First-principles data

Compound & Space group & Theory & Inverse screening radius [Å⁻¹] \\
\hline
AlYCO & P6_3mc, no. 186 & a fit to the RPA's screening (on r2SCAN's bands) & 1.36 \\
scheelite-type YVO4 & I41/a & a fit to the RPA's screening (on r2SCAN's bands) & 1.46 \\
Mg3SeS2 & P-3m1, no. 164 & a fit to the RPA's screening (on r2SCAN's bands) & 1.26 \\
Zn2HgMg2Se5 & I-4m2, no. 119 & a fit to the RPA's screening (on r2SCAN's bands) & 1.17 \\
Y6Ca2BaO12 & P-6, no. 174 & a fit to the RPA's screening (on r2SCAN's bands) & 1.41 \\
orthorhombic copper cadmium germanium sulfide & - & a fit to the RPA's screening (on r2SCAN's bands) & 1.27 \\
Y6Sr2BaO12 & P-6, no. 174 & a fit to the RPA's screening (on r2SCAN's bands) & 1.41 \\
AlInCu2SeS3 & P1, no. 1 & a fit to the RPA's screening (on r2SCAN's bands) & 1.25 \\
cubic boron arsenide & - & a fit to the RPA's screening (on r2SCAN's bands) & 1.36 \\
α-silver antimony sulfide & C2/c, no. 15 & a fit to the RPA's screening (on r2SCAN's bands) & 1.26 \\
Ba(ClO4)2 (barium perchlorate) & Fddd, no. 70 & a fit to the RPA's screening (on r2SCAN's bands) & 1.43 \\
zinc-blende MgSe & F-43m & a fit to the RPA's screening (on r2SCAN's bands) & 1.13 \\
La3Ga5SiO14 & P3 & a fit to the RPA's screening (on r2SCAN's bands) & 1.42 \\
Sr3Al2O6 (tristrontium aluminate) & I4/mmm, no. 139 & a fit to the RPA's screening (on r2SCAN's bands) & 1.44 \\
CuCd2GaTe4 & I-42m & a fit to the RPA's screening (on r2SCAN's bands) & 1.14 \\
GaCu2BS4 & I-4, no. 82 & a fit to the RPA's screening (on r2SCAN's bands) & 1.34 \\
CdC2O4 & P21/c & a fit to the RPA's screening (on r2SCAN's bands) & 1.42 \\
CdBeSi2As4 & I-4, no. 82 & a fit to the RPA's screening (on r2SCAN's bands) & 1.22 \\
MgSO4 & Cmcm & a fit to the RPA's screening (on r2SCAN's bands) & 1.48 \\
hafnon (hafnium silicate) & - & a fit to the RPA's screening (on r2SCAN's bands) & 1.48 \\